Simulation summary

According to TPSS, lanthanum yttriate in #156 has a m_e* of 1.01 m_e.
According to r2SCAN, intermetallic RhCoAu2 in #12 (fixed RhCoPt2 cell) has a density of states within about 0.2 eV of the Fermi energy of 0.861 states/eV per atom, an average v_F of 3.697 10⁵ m/s, a spin polarization near the Fermi level of -62.53 % and a largest atomic spin magnetic moment of 2.119 Bohr magnetons.
At the PBE level, B2 TiRu in Pm-3m (at 4.5 GPa) shows a density of states within about 0.2 eV of the Fermi energy of 0.257 states/eV per atom and an average v_F of 7.242 10⁵ m/s.
According to optB88-vdW, bismuth trisulfide in #166 has a calculated minimum direct energy gap of 0.534 eV. In experiments on Bi2S3 (Pnma), the smallest direct gap is 1.7 eV (electrodeposited film).
According to PBE, dicopper tin trisulfide in #9 (+2.4% biaxial strain in (001), no Poisson relaxation) has a strain energy E_s of 10.39 meV atom⁻¹ and a mean biaxial stress (tension positive) of 3.351 GPa.
According to vdW-DF-cx, GaAlN2 in P3m1 (P3m1 order with 12% unlike pairs) (remark: doubtful: it includes the strain energy of another functional's geometry) has an energy per atom referenced to the P3m1-ordered phase with 25% unlike pairs of -1.143 meV atom⁻¹.
According to PBE+D3, zinc-blende GaSb in F-43m (+0.8% uniaxial strain along [001]) has a V/N of 29 Å^3/atom.
At the RPBE level, a two-dimensional (2D) nanosheet of hafnium(IV) sulfide (uniaxial ε = -1% along the shortest lattice translation) shows a strain energy E_s of 1.172 meV atom⁻¹ and an in-plane uniaxial stress (+ tensile, − compressive) of -0.776 N/m.